Within r²SCAN+rVV10, Mg(0001) on Ta2C(0001) (anti-CdI2 structure) is found to have a work of separation W_sep of 2.76 J/m^2, a work of adhesion (capped at twice the metal surface energy) of 1.33 J/m^2, a wetting angle θ of 0 deg and an interfacial separation of 2.44 Å.